Computed values

[r2SCAN meta-GGA] Mn replacing Al at the (112)[1-10] STGB in θ-CuAl2, solute concentration at the boundary of 1 atom/0.83 nm² (remark: not checked against measurements; the fracture surfaces are metastable): Δ(2γ_int) per solute atom in the Rice-Wang model, solute at its most stable site on either fracture surface (negative = embrittling) = 0.32 eV, ΔW_sep per unit area with the solute on its preferred fracture surface, at the most stable site = 0.06 J/m², free surface segregation energy E_seg (bulk CuAl2 substitutional reference, solute in its lowest-energy site on either fracture surface, exothermic negative) = -0.14 eV
[r2SCAN meta-GGA] C_Si at the Σ11 (113)[1-10] symmetric tilt grain boundary in CaF2-type CoSi2, solute concentration at the boundary of 1 atom/0.94 nm² (remark: not checked against measurements; the host has moments that may be an artifact; the fracture surfaces are metastable): change in Griffith work of interfacial separation per solute atom (Rice-Wang, negative if embrittling), solute kept at the site where cleavage finds it = 0.54 eV, areal change in separation energy caused by the solute, with no solute rearrangement to other sites on the fracture surface = 0.09 J/m², ΔE_seg,surf vs substitutional site in bulk CoSi2, as-cleaved solute position, negative if bound = -0.85 eV
[DFT (PBEsol)] interstitial F at the NiAl(110)/Si-terminated 3C-SiC(111) interface, A = 1.16 nm² per solute, coincidence lattice of 10:14 surface meshes, azimuthal rotation 10.9°, SiC strained by 1.4% and -0.6% (remark: the same calculation in r2SCAN missed its lab check; an idealized interface, with no sites tried inside the SiC): Rice-Wang strengthening energy per solute atom (positive = strengthening, negative = embrittling), solute remaining on the NiAl surface = -1.17 eV
[r2SCAN meta-GGA] Mn at the coincidence interface of Cu(111) with bcc Ta(110), one solute atom per 0.78 nm², matched at 14:10 surface cells, rotated by 10.2°, Ta strained by 3.1% and -2.7% (remark: this method missed its lab check; an idealized interface, with no sites tried inside the Ta; the conductor would break within itself first): change in Griffith work of interfacial separation per solute atom (Rice-Wang, negative if embrittling), solute on the copper fracture surface = -0.01 eV, segregation-induced change in ideal work of fracture per unit area, solute ending up on the Cu fracture surface = 0.00 J/m²
[RPBE] O impurity at the fcc-Cu Σ13(320)[001] STGB, solute concentration at the boundary of 1 atom/0.69 nm² (remark: only its sign in r2SCAN was checked against measurements): change in Griffith work of interfacial separation per solute atom (Rice-Wang, negative if embrittling), solute kept at the site where cleavage finds it = -0.64 eV
[DFT (PBEsol)] C_Si at the Σ11 (113)[1-10] symmetric tilt grain boundary in CaF2-type NiSi2, solute concentration at the boundary of 1 atom/0.72 nm² (remark: not checked against measurements): change in Griffith work of interfacial separation per solute atom (Rice-Wang, negative if embrittling), solute kept at the site where cleavage finds it = 0.90 eV
[DFT (PBEsol)] interstitial H at the metastable form of the coincidence interface of C54 TiSi2(001) with N-terminated wurtzite AlN(000-1), interfacial area of 0.79 nm² per solute, 4:9 surface-cell matching, rotated 0.1°, strains of 2.5% and 1.9% applied to AlN, a the shortest and c the longest lattice axis (remark: the same calculation in r2SCAN missed its lab check; an idealized interface, with no sites tried inside the AlN; the clean interface may be only metastable; the conductor would break within itself first): Rice-Wang strengthening energy per solute atom (positive = strengthening, negative = embrittling), solute remaining on the TiSi2 surface = -0.04 eV
[RPBE] O at the coincidence interface of Ir(111) with β-Si3N4(0001), one solute atom per 1.60 nm², matched at 25:3 surface cells, rotated by 30°, Si3N4 strained by 3.2% and 3.2% (remark: the same calculation in r2SCAN missed its lab check; an idealized interface, with no sites tried inside the Si3N4; includes a transfer of charge that parted faces wouldn't have): Rice-Wang strengthening energy per solute atom (positive = strengthening, negative = embrittling), solute remaining on the Si3N4 surface = 0.64 eV
[r2SCAN meta-GGA] substitutional B on Si sites at the (011) twin boundary of MnP-type NiSi, solute concentration at the boundary of 1 atom/0.66 nm² (remark: not checked against measurements): Δ(2γ_int) per solute atom in the Rice-Wang model, solute at its most stable site on either fracture surface (negative = embrittling) = -0.60 eV, ΔW_sep per unit area with the solute on its preferred fracture surface, at the most stable site = -0.14 J/m², free surface segregation energy E_seg (bulk NiSi substitutional reference, solute in its lowest-energy site on either fracture surface, exothermic negative) = -0.80 eV
[DFT (PBEsol)] Co at the coincidence boundary between Ru (0001) and WC-prototype TaN (0001) terminated by N, A = 1.01 nm² per solute, coincidence lattice of 16:13 surface meshes, azimuthal rotation 13.9°, TaN strained by 2.2% and 2.2% (remark: the same calculation in r2SCAN missed its lab check; an idealized interface, with no sites tried inside the TaN; the fracture surfaces are metastable): Rice-Wang strengthening energy per solute atom (positive = strengthening, negative = embrittling), solute remaining on the TaN surface = 0.04 eV
[r2SCAN+rVV10] C at the coincidence interface of Ir(111) with two sheets of graphene, one solute atom per 0.83 nm², matched at 13:16 surface cells, rotated by 13.9°, graphene strained by -0.5% and -0.5% (remark: the same calculation in r2SCAN missed its lab check; an idealized interface, with no sites tried inside the graphene; may not be fully relaxed): change in work of separation per solute atom (Rice-Wang model, solute left on the graphene surface, negative for embrittlement) = 6.18 eV, change in the work of separation per area (solute on the graphene fracture surface) = 1.20 J/m²
[r2SCAN meta-GGA] carbon segregated at the Ir(111)∥TiN(001) coincidence interface, A = 1.02 nm² per solute, coincidence lattice of 16:11 surface meshes, azimuthal rotation 4.3°, TiN strained by 3.6% and 0.3% (remark: this method missed its lab check; an idealized interface, with no sites tried inside the TiN): change in Griffith work of interfacial separation per solute atom (Rice-Wang, negative if embrittling), solute on the iridium fracture surface = -0.11 eV, segregation-induced change in ideal work of fracture per unit area, solute ending up on the Ir fracture surface = -0.02 J/m²
[RPBE] Al on the W site at the (114)[1-10] symmetric tilt grain boundary in C11b WSi2, solute concentration at the boundary of 1 atom/0.82 nm² (remark: not checked against measurements): Δ(2γ_int) per solute atom in the Rice-Wang model, solute at its most stable site on either fracture surface (negative = embrittling) = -1.55 eV
[DFT (PBEsol)] Mn at the Σ11 (113)[1-10] symmetric tilt grain boundary in fcc Rh, one solute atom per 0.84 nm² (remark: only its sign in r2SCAN was checked against measurements): Δ(2γ_int) per solute atom in the Rice-Wang model, solute at its most stable site on either fracture surface (negative = embrittling) = -0.04 eV
[DFT (PBEsol)] C interstitial at the Σ5 (310)[001] symmetric tilt grain boundary in CsCl-type RuAl, solute concentration at the boundary of 1 atom/0.84 nm² (remark: not checked against measurements): Δ(2γ_int) per solute atom in the Rice-Wang model, solute at its most stable site on either fracture surface (negative = embrittling) = -0.72 eV
[DFT (PBEsol)] B at the [1-100](11-23) STGB in hcp Ru (tilt axis [1-100], boundary plane (11-23)), solute concentration at the boundary of 1 atom/0.83 nm² (remark: only its sign in r2SCAN was checked against measurements): Δ(2γ_int) per solute atom in the Rice-Wang model, solute at its most stable site on either fracture surface (negative = embrittling) = 0.21 eV